First-principles data

β-Si3N4(0001) with 6.0 NH2/nm² and 6.0 NH/nm², band of the C-C stretch of CH3 bonded to C (mixed with the rock of CH3 bonded to C; the higher in wavenumber of 2 such; 2 modes per cell) at the reacting site after the step N-H* + Hf(NEtMe)4 → N-Hf(NEtMe)3* + HNEtMe, cell covering 1.5 square nanometres
functional: rev-vdW-DF2
remark: not checked against measurements; the product may have lower forms
out-of-plane IR intensity per cell: 1.9 km/mol

Zn2SiO4 in non-crystalline form, reaction Si-O + H2 → Si-H + H-O of one molecule with one Si-O bond, local environment of one typical 1.68 Å bond: 4 O around the attacked Si, 1 Si and 3 Zn around the departing O, with angles of 87°, 108° and 108° to the bond at the latter
functional: r²SCAN on r²SCAN+rVV10 geometries
remark: the same calculation in r2SCAN+rVV10 missed its lab check on reaction energies; a learned potential made the glass; other bonds change too; the search is unsure in glasses with a metal; reducing the cations instead may be far more favourable
energy of the product minus that of the free molecule plus the empty glass: 1.30 eV

Pt2Al3 (P-3m1), free-standing 0.52 nm thick (0001) film, 5 atomic layers, both faces Al-terminated and cut 0.97 Å above the next Pt layer, 300 K, current along [11-20]
functional: r²SCAN
remark: not checked against measurements
ballistic electrical conductance per unit transverse length: 4.27 G₀/nm
conductance per unit cross-section in the ballistic limit: 0.637 ×10¹⁵ S/m²
ballistic conductance per area normalized to the bulk value: 1.32
conductivity ratio σ/σ_bulk assuming equal, constant relaxation times: 1.10

Al(acac)(CH3) on the Al-terminated NiAl(100) surface, acac: acetylacetonate
functional: r²SCAN+rVV10//rev-vdW-DF2
remark: the same calculation in rev-vdW-DF2 missed its lab check
formation energy taking Al(s), CH4(g), H2O(g) and H2(g) as the reference states: 1.52 eV